{"compound": "BInP₂", "space_group": "P-4m2, No. 115", "method": "PET-OMAD-S (machine-learned potential)", "Debye temperature (elastic) [K]": 459.9}
{"compound": "alpha-Sn", "space_group": "Fd-3m, No. 227", "method": "DFT (PBE)", "electronic density of states near the Fermi level (within about 0.2 eV) [states/eV per atom]": 0.086}
{"compound": "Y3ScNi4Bi4", "space_group": "P-43m", "method": "DFT (PBEsol)", "K0 [GPa]": 92}
{"compound": "RhTaW₂", "space_group": "P4/mmm, No. 123", "method": "DFT (PBEsol)", "remark": "without LO-TO splitting", "highest phonon wavenumber at q = 0 (without LO–TO splitting) [1/cm]": 221}